formula  space group  theory  atomic volume [Å^3/atom]
CuGaS3Zn  Cm  r2SCAN+D4  18.7
ScInN2  P3m1  MS2  15.0
Cd2HgSeTe2  I-4m2  PET-OMat-S (machine-learned potential)  34.3
BeAg2SiTe3Se  P1  DFT-HSE06  26.5
Au4Sn  I4/m  PET-OMat-S (machine-learned potential)  19.2
GeH3K  P2_1/m  LAK  16.8
Sc4CP2  Pbam  MACE-MPA-0 (machine-learned potential)  17.7
Br4Cl2KMgSb  C2  SCAN  32.4
BaMg6Zn4  P-6m2  DFT-PBEsol  21.4
NiCu6  P-1  GFN1-xTB (tight binding)  13.7
AsMgSbSi  I2_12_12_1  PET-OMAD-S (machine-learned potential)  26.4
Au2HgO4  I4_1/a  DFT-PBEsol  13.1